With DFT (PBEsol), we obtain for Ta₃In intermetallic in P4/mmm (uniaxial strain ∥ [001]: +2.4%, transverse dimensions constant) a bulk resistivity at room temperature of 28.0 μΩ-cm.